formula & space group & theory & result & expt. \\
\hline
MgTe & P42/mnm & r²SCAN & volumetric mass density 3.59 g cm⁻³; energy relative to competing phases 33 meV per atom; energy of cohesion 3.02 eV/atom & MgTe (phase not stated): cohesive energy = 571 kJ/mol (heats of formation); MgTe (wurtzite, P63mc): density = 3.85 g/cm³ \\
Al$_{2}$CuRh & Cmme & r²SCAN & volumetric mass density 6.95 g cm⁻³; energy relative to competing phases -39 meV per atom; energy of cohesion 4.88 eV/atom; density of states at the Fermi energy 0.08 per eV per atom & - \\